Simulation summary

When indium replacing zinc (InZn) in sphalerite (ZnS) is calculated with r2SCAN, the closest indium–sulfur distance, charge state +1 is 2.45 Å and the displacement of In from the lattice site in charge state +1 is 0.02 Å.